First-principles data

Compound	Symmetry	System	Theory	Crystallographic density Dx [g/cm³]	Cohesive energy (E_coh) [eV per atom]	DOS(EF) [per eV per atom]
CaCo12B6	R-3m, no. 166	treated as non-magnetic	r2SCAN	7.37	5.17	1.213